PET-OMAD-S (machine-learned potential) predicts that InB2N2P (space group I-4m2) has a shear modulus (VRH average) of 99.83 GPa, a polycrystalline Young's modulus (Hill) of 252.6 GPa, a C11 of 307.3 GPa, a C12 of 49.49 GPa, a C13 of 145.7 GPa and a C33 of 359.5 GPa.

GW (G₀W₀@r2SCAN) predicts that Mg3Zn2Se5 (space group R-3m) has a calculated bandgap energy of 1.7 eV.

hybrid DFT (HSE06) gives Cs2SrH4 (space group I4/mmm) a calculated bandgap energy of 3.9 eV.

hybrid DFT (HSE06) gives HgInPTe (space group R3m) (+3% isotropic strain within the (10-10) plane) a V/N of 31 Å³/atom.